[DFT-PBEsol] tetragonal SnHfO4 (P-421m), +3% [110] uniaxial strain, lateral dimensions fixed: hole effective mass (harmonic mean over directions) = 1.740 m0, energy relative to the unstrained structure = 12.93 meV/atom, uniaxial stress (+ tensile, − compressive) = 11.22 GPa
[PBEsol+U] NiWO4 (P2/c), +0.75% uniaxial strain along [001] (remark: doubtful): hole effective mass (harmonic mean over directions) = 1.279 m0
[DFT-PBEsol] rhombohedral KGaSTe (R3m) (remark: doubtful): hole effective mass (harmonic mean over directions) = 0.972 m0
[DFT-PBE] Ga4B3P7 (Cm), -1.5% uniaxial strain along [001] (remark: doubtful): hole effective mass (harmonic mean over directions) = 0.268 m0
[DFT-PBE] cubic ordered In0.75Ga0.25P (P-43m): hole effective mass (harmonic mean over directions) = 0.127 m0
[DFT-PBE] InAlSb2 (Cm), -1% uniaxial strain along [001]: hole effective mass (harmonic mean over directions) = 0.113 m0
[LAK] orthorhombic Ba2BiTaO6 (Pmm2), in the Pb2BiTaO6 lattice (remark: doubtful): hole effective mass (harmonic mean over directions) = 1.134 m0
[PBE+D3(BJ)] MgZn3O4 (Cm): hole effective mass (harmonic mean over directions) = 0.666 m0